Computed values

MgAlAsSe (R3m); BEEF-vdW; formation energy: -0.83 eV per atom
FeLuSi (Cmcm, no. 63); mBEEF (remark: doubtful); formation energy: -0.49 eV per atom
Bi2InSe4 (R-3m, no. 166); r2SCAN (remark: doubtful: it includes the strain energy of another functional's geometry); formation energy: -0.43 eV per atom
AlAuLa (P-6m2, no. 187); HSE06 (remark: doubtful: it includes the strain energy of another functional's geometry); formation energy: -0.77 eV per atom
Ir5Sc4Y (P4/mmm, no. 123); r2SCAN; formation energy: -1.08 eV per atom
Mn2NbV3 (P4/mmm, no. 123); SevenNet-l3i5 (machine-learned potential); formation energy: -0.15 eV per atom
CaCuSbTe3 (P2_1/m, no. 11); r2SCAN; formation energy: -0.64 eV per atom
AlFeRuZr (F-43m, no. 216); LDA; formation energy: -0.53 eV per atom
Li2AgAuSb4 (P1); PET-MAD-S 1.6 (machine-learned potential); formation energy: -0.16 eV per atom
Li6TeO6 (R-3); PBEsol; formation energy: -1.85 eV per atom
HfTaGe (P4/nmm); PET-OMat-S (machine-learned potential); formation energy: -0.55 eV per atom
Sc7BiO4S8 (I4mm); r2SCAN; formation energy: -2.38 eV per atom